According to r2SCAN meta-GGA, Al4As2PSb (Pm) (remark: doubtful: it includes the strain energy of another functional's geometry) has a mixing energy relative to Al4As3Sb and Al4P3Sb in the Pmm2 structure of 4.092 meV per atom.